Computed values

We ran r2SCAN+rVV10 on rescaled PBEsol geometries on the A-type step on the (111) surface of copper in No. 225 (single-layer height, without reconstruction) (remark: this method missed its lab check; not resolved from 1) and found that its E_step/E_step(B) (energies per length, close-packed B step with a triangular microfacet) is 1.05.

We ran RPBE on rescaled PBEsol geometries on the open step along [11-2] on the (111) surface of CoSi2 (fluorite structure, unreconstructed, one layer high) (remark: the same calculation in r2SCAN+rVV10 missed its lab check) and found that its E_step/E_step(B) (energies per length, close-packed B step with a triangular microfacet) is 1.34 and its E_step per unit length (extrapolated to L → ∞ from terrace widths L = 5.6–13.1 Å) is 179.4 meV/Å.